compound  symmetry  method  result
Hf2Pd4Cu3  C2/m  r2SCAN meta-GGA  main component Vzz of the EFG tensor at Hf 8.47 ×10²¹ V/m²; Hf-site field-gradient asymmetry parameter 0.30; magnitude of the Hf quadrupole coupling constant 690 MHz; Hf NQR frequency ν_NQR (highest line) 147 MHz
C36H26Cl2N2O8  P-1  r2SCAN+rVV10  main component Vzz of the EFG tensor at N 2.47 ×10²¹ V/m²; N-site field-gradient asymmetry parameter 0.67; magnitude of the N quadrupole coupling constant 1.22 MHz; N NQR frequency ν_NQR (highest line) 1.12 MHz; main component Vzz of the EFG tensor at Cl 34.5 ×10²¹ V/m²; Cl-site field-gradient asymmetry parameter 0.15
CsAuUS3  Cmcm  r2SCAN+rVV10  main component Vzz of the EFG tensor at Cs 8.14 ×10²¹ V/m²; Cs-site field-gradient asymmetry parameter 0.45; magnitude of the Cs quadrupole coupling constant 0.675 MHz; Cs NQR frequency ν_NQR (highest line) 0.142 MHz
MgZrAgSn  Pmmm  r2SCAN meta-GGA  main component Vzz of the EFG tensor at Mg 1.47 ×10²¹ V/m²; Mg-site field-gradient asymmetry parameter 0.76; magnitude of the Mg quadrupole coupling constant 7.09 MHz; Mg NQR frequency ν_NQR (highest line) 1.95 MHz; main component Vzz of the EFG tensor at Zr -1.39 ×10²¹ V/m²; Zr-site field-gradient asymmetry parameter 0.40
C2H12MoN6O4  P2_1/m  r2SCAN+rVV10  main component Vzz of the EFG tensor at Mo -2.45 ×10²¹ V/m²; Mo-site field-gradient asymmetry parameter 0.50; magnitude of the Mo quadrupole coupling constant 1.30 MHz; Mo NQR frequency ν_NQR (highest line) 0.375 MHz
CaNb6Sn6  P6/mmm  r2SCAN meta-GGA  main component Vzz of the EFG tensor at Ca -1.18 ×10²¹ V/m²; Ca-site field-gradient asymmetry parameter 0.00; magnitude of the Ca quadrupole coupling constant 1.16 MHz; Ca NQR frequency ν_NQR (highest line) 0.248 MHz; main component Vzz of the EFG tensor at Nb 11.2 ×10²¹ V/m²; Nb-site field-gradient asymmetry parameter 0.89
K2AcPuSe4  P2/m  r2SCAN+rVV10  main component Vzz of the EFG tensor at Ac 11.6 ×10²¹ V/m²; Ac-site field-gradient asymmetry parameter 0.45
SrRh2Ga  R-3m  r2SCAN meta-GGA  main component Vzz of the EFG tensor at Rh -7.79 ×10²¹ V/m²; Rh-site field-gradient asymmetry parameter 0.19